formula & symmetry & case & functional & remark & theoretical largest eigenvalue gap in the neighborhood of the Fermi level [eV] & theoretical gap between the highest occupied and lowest unoccupied levels [eV] \\
\hline
Zn3SSeTe & P3m1 & neutral Se vacancy, 24-atom cell & HSE06@PBE & - & 1.218 & 1.218 \\
tetragonal Cd₂HgZnTe₄ & I4̄, tetragonal & neutral Te_Hg, 40-atom cell & HSE06@PBE & - & 1.069 & 1.069 \\
NaTaN2 & R-3m & neutral Ta vacancy, 28-atom cell & r2SCAN & doubtful: the moment doesn't fit the electron count, so bands are partly filled on this k-mesh & 1.646 & 0.000 \\
tetragonal aluminum thiophosphate & I4̄, tetragonal & neutral Al_P, 30-atom cell & PBEsol & - & 2.040 & 0.110 \\